Simulation summary

HSE06 hybrid DFT gives Ga2B2As3Sb (P3m1) (+2% biaxial strain parallel to (10-10), zero out-of-plane strain) a calculated band gap of 0.00 eV.
DFT (PBEsol) gives ordered Sc0.6In0.2Al0.2N (R3m) (+1.5% biaxial strain parallel to (10-10), zero out-of-plane strain) a calculated band gap of 0.84 eV.